First-principles data

With DFT (r2SCAN), we obtain for CKNO (Ima2, #46) a volumetric mass density of 2.11 g/cc, an energy above the convex hull of competing phases of 53 meV/atom and a cohesive energy per atom of 5.11 eV per atom.